| Compound | Case | Method | Remark | Result |
|---|---|---|---|---|
| m-zirconium oxide | K interstitial defect (K(i)) | r²SCAN | - | nearest-neighbour K–O distance, charge state 0 2.26 angstrom |
| gaseous AlH2(OH)⁻ | doublet, anion of: dihydrido(hydroxo)aluminium | ωB97X-D3(BJ) | the ion is at best metastable | zero-point energy 0.669 eV; lowest harmonic vibrational frequency 198 cm⁻¹; highest vibrational frequency in the harmonic approximation 3934 cm⁻¹ |